Simulation summary

1. amorphous In-Ga-Zn-O (In:Ga:Zn = 1:1:2), O atom (bonded to 2 In and 2 Zn at 1.99 to 2.31 Å), quenched sample no. 5, free of defects: r2SCAN (remark: such values missed their lab check; a learned potential made the glass) quadrupole coupling C_Q of ¹⁷O 1.36 MHz, field-gradient asymmetry η 0.54
2. low-density a-InGaZnO4 (ρ = 4.75 g/cm³), O atom (bonded to 2 In and 1 Ga; 3.37 Å from the defect) at an O vacancy (charge 0; the missing O was bonded to 2 In and 1 Ga; nearest metals In at 1.5 Å, Ga at 1.9 Å, Zn at 3.0 Å, In at 3.1 Å and Ga at 3.4 Å): LAK on r²SCAN geometries (remark: such values missed their lab check; a learned potential made the glass; includes a lasting rearrangement of the glass) quadrupole coupling C_Q of ¹⁷O 4.87 MHz
3. amorphous In-Zn mixed oxide with a molar In-to-Zn ratio of 1:1, O atom (bonded to 2 In and 2 Zn at 1.97 to 2.15 Å), quenched sample no. 4, free of defects: r2SCAN (remark: such values missed their lab check; a learned potential made the glass; the sign means little, as η is near 1) quadrupole coupling C_Q of ¹⁷O 3.08 MHz, field-gradient asymmetry η 0.95
4. amorphous In-Ga-Zn-O (In:Ga:Zn = 3:1:2), O atom (bonded to 4 In at 2.14 to 2.31 Å), quenched sample no. 1, free of defects: r²SCAN with semicore states (remark: such values missed their lab check; a learned potential made the glass; the sign means little, as η is near 1) quadrupole coupling C_Q of ¹⁷O 2.35 MHz
5. amorphous In-Ga-Zn-O (In:Ga:Zn = 2:2:1), O atom (bonded to 2 In, 1 Ga and 1 Zn; 2.52 Å from the defect) at interstitial H (charge -1; as H on metal; nearest metals In at 1.8 Å, In at 1.9 Å, Ga at 2.7 Å, Ga at 3.2 Å and In at 3.4 Å): HSE06 on r²SCAN geometries (remark: such values missed their lab check; a learned potential made the glass; usually not the lowest form at this charge) quadrupole coupling C_Q of ¹⁷O -2.16 MHz
6. In2O3 (amorphous), O atom (bonded to 4 In at 2.14 to 2.34 Å), quenched sample no. 4, free of defects: LAK on r²SCAN geometries (remark: such values missed their lab check; a learned potential made the glass) quadrupole coupling C_Q of ¹⁷O 2.11 MHz
7. amorphous In-Ga-Zn-O (In:Ga:Zn = 4:2:3), O atom (bonded to 4 In; 3.88 Å from the defect) at an O vacancy holding two H (charge +2; as one H on metal and a hydroxyl; the missing O was bonded to 4 In; nearest metals In at 2.1 Å, In at 2.3 Å, In at 2.6 Å, In at 2.6 Å and In at 3.3 Å): r2SCAN (remark: such values missed their lab check; a learned potential made the glass) quadrupole coupling C_Q of ¹⁷O 3.26 MHz, field-gradient asymmetry η 0.65
8. amorphous In-Zn mixed oxide with a molar In-to-Zn ratio of 1:5, O atom (bonded to 4 Zn at 1.92 to 2.10 Å), quenched sample no. 2, free of defects: r2SCAN (remark: such values missed their lab check; a learned potential made the glass) quadrupole coupling C_Q of ¹⁷O 0.84 MHz, field-gradient asymmetry η 0.37
9. amorphous In-Ga-Zn-O (In:Ga:Zn = 5:1:6), O atom (bonded to 2 In and 2 Zn at 1.98 to 2.27 Å), quenched sample no. 3, free of defects: LAK on r²SCAN geometries (remark: such values missed their lab check; a learned potential made the glass; the sign means little, as η is near 1) quadrupole coupling C_Q of ¹⁷O 2.56 MHz
10. amorphous In-Ga mixed oxide with a molar In-to-Ga ratio of 1:1, O atom (bonded to 1 In and 2 Ga; 3.57 Å from the defect) at interstitial H (charge -1; as H on metal; nearest metals Ga at 1.7 Å, In at 2.0 Å, Ga at 2.7 Å, In at 3.3 Å and In at 3.3 Å): LAK on r²SCAN geometries (remark: such values missed their lab check; a learned potential made the glass; usually not the lowest form at this charge) quadrupole coupling C_Q of ¹⁷O 5.62 MHz
11. amorphous In-Zn mixed oxide with a molar In-to-Zn ratio of 1:3, O atom (bonded to 1 In and 3 Zn; 2.59 Å from the defect) at an O vacancy holding one H (charge -1; as H on metal; the missing O was bonded to 1 In and 3 Zn; nearest metals Zn at 1.5 Å, Zn at 1.7 Å, Zn at 1.8 Å, Zn at 2.6 Å and Zn at 2.9 Å): HSE06 on r²SCAN geometries (remark: such values missed their lab check; a learned potential made the glass; metals trap two of the electrons, and in HSE06 such forms are almost never as stable as charge +1) quadrupole coupling C_Q of ¹⁷O -2.46 MHz
12. amorphous In-Ga-Zn-O (In:Ga:Zn = 2:1:2), O atom (bonded to 2 In and 1 Zn; 3.57 Å from the defect) at an O vacancy holding one H (charge +1; as H on metal; the missing O was bonded to 3 In and 1 Zn; nearest metals Zn at 1.8 Å, In at 2.2 Å, In at 2.4 Å, In at 2.6 Å and In at 3.2 Å): r2SCAN (remark: such values missed their lab check; a learned potential made the glass) quadrupole coupling C_Q of ¹⁷O 5.57 MHz, field-gradient asymmetry η 0.42
13. amorphous In-Ga-Zn-O (In:Ga:Zn = 2:1:3), O atom (bonded to 3 Zn; 3.35 Å from the defect) at an O vacancy holding one H (charge +1; as H on metal; the missing O was bonded to 1 In, 1 Ga and 2 Zn; nearest metals Ga at 1.8 Å, Zn at 2.0 Å, Zn at 2.4 Å, In at 2.6 Å and Zn at 3.5 Å): HSE06 on r²SCAN geometries (remark: such values missed their lab check; a learned potential made the glass) quadrupole coupling C_Q of ¹⁷O -2.44 MHz
14. amorphous In-Ga-Zn-O (In:Ga:Zn = 10:1:1), O atom (bonded to 2 In and 2 Zn; 2.37 Å from the defect) at an O vacancy holding one H (charge -1; as H on metal; the missing O was bonded to 4 In; nearest metals In at 2.2 Å, In at 2.4 Å, In at 2.5 Å, In at 2.6 Å and In at 2.6 Å): r2SCAN (remark: such values missed their lab check; a learned potential made the glass; it may ionize in a larger cell; metals trap two of the electrons, and in HSE06 such forms are almost never as stable as charge +1) quadrupole coupling C_Q of ¹⁷O 2.43 MHz, field-gradient asymmetry η 0.82
15. amorphous In-Zn oxide (In:Zn = 2:1), O atom (bonded to 3 In at 2.09 to 2.14 Å), defect-free, quenched sample 1: HSE06 on r²SCAN geometries (remark: such values missed their lab check; a learned potential made the glass) quadrupole coupling C_Q of ¹⁷O 4.32 MHz
16. amorphous In-Ga-Zn-O (In:Ga:Zn = 1:2:1), O atom (bonded to 1 Ga and 3 Zn; 3.62 Å from the defect) at interstitial H (charge +1; as a hydroxyl; nearest metals Ga at 2.4 Å, Ga at 2.4 Å, Zn at 2.4 Å, Ga at 2.7 Å and Zn at 2.8 Å): LAK on r²SCAN geometries (remark: such values missed their lab check; a learned potential made the glass) quadrupole coupling C_Q of ¹⁷O -2.30 MHz
17. amorphous In-Ga-Zn oxide (In:Ga:Zn = 1:3:2), O atom (bonded to 1 Ga and 2 Zn at 1.87 to 1.91 Å), defect-free, quenched sample 5: r²SCAN with semicore states (remark: such values missed their lab check; a learned potential made the glass) quadrupole coupling C_Q of ¹⁷O 4.85 MHz
18. amorphous In-Ga-Zn-O (In:Ga:Zn = 1:1:4), O atom (bonded to 2 In and 2 Zn at 1.96 to 2.20 Å), quenched sample no. 4, free of defects: LAK on r²SCAN geometries (remark: such values missed their lab check; a learned potential made the glass; the sign means little, as η is near 1) quadrupole coupling C_Q of ¹⁷O -2.29 MHz
19. amorphous In-Ga mixed oxide with a molar In-to-Ga ratio of 1:5, O atom (bonded to 2 In and 2 Ga; 3.34 Å from the defect) at interstitial H (charge -1; as a hydroxyl; nearest metals Ga at 2.5 Å, In at 2.5 Å, Ga at 2.5 Å, Ga at 2.8 Å and In at 2.9 Å): HSE06 on r²SCAN geometries (remark: such values missed their lab check; a learned potential made the glass; metals trap two of the electrons, and in HSE06 such forms are almost never as stable as charge +1) quadrupole coupling C_Q of ¹⁷O -4.54 MHz
20. amorphous In-Ga mixed oxide with a molar In-to-Ga ratio of 3:1, O atom (bonded to 3 In; 2.57 Å from the defect) at interstitial H (charge -1; as a hydroxyl; nearest metals In at 2.6 Å, In at 2.8 Å, In at 2.8 Å, In at 2.9 Å and Ga at 3.0 Å): HSE06 on r²SCAN geometries (remark: such values missed their lab check; a learned potential made the glass; the structure isn't a minimum in HSE06; it may ionize in a larger cell; metals trap two of the electrons, and in HSE06 such forms are almost never as stable as charge +1; includes a lasting rearrangement of the glass) quadrupole coupling C_Q of ¹⁷O 5.52 MHz
21. amorphous In-Ga-Zn oxide (In:Ga:Zn = 4:1:1), O atom (bonded to 3 In and 1 Zn; 3.35 Å from the defect) at an O vacancy holding one H (charge +1; as H on metal; the missing O was bonded to 1 In and 2 Ga; nearest metals Ga at 1.8 Å, In at 2.3 Å, Ga at 2.7 Å, In at 3.6 Å and In at 3.6 Å): LAK on r²SCAN geometries (remark: such values missed their lab check; a learned potential made the glass; the sign means little, as η is near 1) quadrupole coupling C_Q of ¹⁷O 2.90 MHz
22. amorphous In-Ga-Zn-O (In:Ga:Zn = 3:1:1), O atom (bonded to 2 In and 1 Zn; to 2 In and 2 Zn without the defect; 3.21 Å from the defect) at interstitial H (charge -1; as a hydroxyl; nearest metals In at 2.5 Å, Zn at 2.7 Å, In at 2.7 Å, In at 2.8 Å and Zn at 3.1 Å): HSE06 on r²SCAN geometries (remark: such values missed their lab check; a learned potential made the glass; it may ionize in a larger cell; metals trap two of the electrons, and in HSE06 such forms are almost never as stable as charge +1) quadrupole coupling C_Q of ¹⁷O 3.80 MHz
23. amorphous Ga-Zn mixed oxide with a molar Ga-to-Zn ratio of 1:2, O atom (neighbours Ga at 1.82 Å (which has 4 O), Ga at 1.89 Å (4 O), Zn at 1.93 Å (4 O); 3.48 Å from the defect) at interstitial H (charge -1; as H on metal; nearest metals Zn at 1.7 Å, Zn at 1.7 Å, Zn at 2.8 Å, Ga at 2.8 Å and Zn at 3.1 Å): HSE06 on r²SCAN geometries (remark: such values missed their lab check; a learned potential made the glass; usually not the lowest form at this charge) quadrupole coupling C_Q of ¹⁷O 6.18 MHz, field-gradient asymmetry η 0.31
24. amorphous In-Ga-Zn oxide (In:Ga:Zn = 5:1:3), O atom (bonded to 1 Ga and 2 Zn; 2.44 Å from the defect) at interstitial H (charge -1; as H on metal; nearest metals Zn at 1.7 Å, Zn at 1.8 Å, Zn at 1.9 Å, In at 3.3 Å and In at 3.3 Å): r2SCAN (remark: such values missed their lab check; a learned potential made the glass; usually not the lowest form at this charge) quadrupole coupling C_Q of ¹⁷O 3.55 MHz, field-gradient asymmetry η 0.74
25. amorphous In-Ga-Zn-O (In:Ga:Zn = 2:1:1), O atom (bonded to 1 In and 2 Ga at 1.82 to 2.19 Å), quenched sample no. 4, free of defects: LAK on r²SCAN geometries (remark: such values missed their lab check; a learned potential made the glass) quadrupole coupling C_Q of ¹⁷O 3.91 MHz
26. amorphous Ga-Zn mixed oxide with a molar Ga-to-Zn ratio of 1:5, O atom (bonded to 4 Zn at 1.93 to 2.02 Å), quenched sample no. 1, free of defects: LAK on r²SCAN geometries (remark: such values missed their lab check; a learned potential made the glass) quadrupole coupling C_Q of ¹⁷O 1.65 MHz
27. amorphous In-Ga-Zn oxide (In:Ga:Zn = 2:3:1), O atom (bonded to 1 In and 2 Ga; 2.98 Å from the defect) at an O vacancy holding one H (charge +1; as H on metal; the missing O was bonded to 1 In and 2 Ga; nearest metals Ga at 1.7 Å, In at 2.0 Å, Ga at 2.8 Å, Ga at 2.9 Å and Ga at 3.3 Å): r2SCAN (remark: such values missed their lab check; a learned potential made the glass) quadrupole coupling C_Q of ¹⁷O -2.97 MHz, field-gradient asymmetry η 0.59
28. amorphous In-Ga-Zn-O (In:Ga:Zn = 3:2:1), O atom (bonded to 1 In, 2 Ga and 1 Zn; to 1 In and 2 Ga without the defect; 2.98 Å from the defect) at an O vacancy holding one H (charge +1; as H on metal; the missing O was bonded to 2 In and 1 Zn; nearest metals In at 1.9 Å, Zn at 2.3 Å, In at 2.6 Å, Ga at 2.9 Å and Ga at 3.3 Å): HSE06 on r²SCAN geometries (remark: such values missed their lab check; a learned potential made the glass; includes a lasting rearrangement of the glass) quadrupole coupling C_Q of ¹⁷O 2.41 MHz